Q: What does PBE0-D3(BJ)//ωB97X-D3(BJ) give for the reactant complex of the gas-phase reaction Al(CH3CH(CH3)O)(CH3)2 + cyclo[OSiH2OSiH2OSiH2OSiH2] → Al(OSiH2OSiH2OSiH2OSiH2CH3)(CH3CH(CH3)O)(CH3) (singlet; second reactant: a molecular model of a siloxane ring of four Si; surface modeled: silica) (remark: not checked against measurements)?
A: The H_rel (298 K, separated reactants as zero) is -99.1 kJ mol⁻¹.

Q: What does PW6B95-D3(BJ)//ωB97X-D3(BJ) give for a ligand-exchange intermediate for BBr3(g) + BH3(g) → BHBr2(g) + BH2Br(g) (singlet, with both the old and the new bonds) (remark: not checked against measurements)?
A: The H_rel (298 K, separated reactants as zero) is -60.3 kJ mol⁻¹.

Q: What does PW6B95-D3(BJ)//ωB97X-D3(BJ) give for the product-complex minimum on the gas-phase potential energy surface for Al(CH3)3 + SiF(OSiH3)3 → Al(CH3)2F + Si(CH3)(OSiH3)3 (singlet; second reactant: a molecular model of a fluoride; surface modeled: silica) (remark: not checked against measurements)?
A: The H_rel (298 K, separated reactants as zero) is -146.0 kJ mol⁻¹.

Q: What does PW6B95-D3(BJ)//ωB97X-D3(BJ) give for the product complex of the gas-phase abstraction RuCl2(CO)3 + SiH3 → RuCl(CO)3 + SiH3Cl (doublet) (remark: not checked against measurements)?
A: The H_rel (298 K, separated reactants as zero) is -202.7 kJ mol⁻¹.